Calculated properties

* SnPb2SiO8 (space group Cmm2): PBE (remark: doubtful: it includes the strain energy of another functional's geometry) energy of formation -1.22 eV per atom
* ordered In0.5Ga0.5Se (space group P4/mmm, #123): RPBE energy of formation -0.33 eV per atom
* hexagonal iron(II) telluride (space group P6_3/mmc, #194): LDA energy of formation 0.03 eV per atom
* B2NSb (space group P-6m2): rVV10 energy of formation 1.57 eV per atom
* Sn2AgLi2 (space group I4_1/amd, #141): revTPSS (remark: doubtful: it includes the strain energy of another functional's geometry) energy of formation -0.32 eV per atom
* Zr2NbO6 (space group P-3m1, #164): LDA (remark: doubtful: it includes the strain energy of another functional's geometry) energy of formation -3.43 eV per atom
* HgCdSe2 (space group P3m1): PBEsol energy of formation -0.37 eV per atom
* Al4B2N3Sb3 (space group P3m1): LDA (remark: doubtful: it includes the strain energy of another functional's geometry) energy of formation -0.34 eV per atom
* SnZrS4 (space group Cmmm, #65): WC (remark: doubtful: it includes the strain energy of another functional's geometry) energy of formation -0.89 eV per atom
* ordered W0.25Mo0.75N (space group Fmm2, #42): PET-MAD-S 1.6 (machine-learned potential) energy of formation -0.38 eV per atom
* ordered Si0.5Ge2.5N4 (space group Pm, #6): r2SCAN (remark: doubtful: it includes the strain energy of another functional's geometry) energy of formation -0.33 eV per atom
* CuPbK2Br6 (space group Fm-3m, #225): r2SCAN energy of formation -1.30 eV per atom
* V3MnP3 (space group C2/m): PBE energy of formation -0.76 eV per atom
* B2AsSb (space group P3m1): r2SCAN energy of formation 0.19 eV per atom
* ordered Mg0.5Zn0.5SnO2 (space group Pm, #6): MACE-MPA-0 (machine-learned potential) energy of formation -1.59 eV per atom
* Cd3Fe2Ge (space group Fd-3m, #227): PBE energy of formation 0.07 eV per atom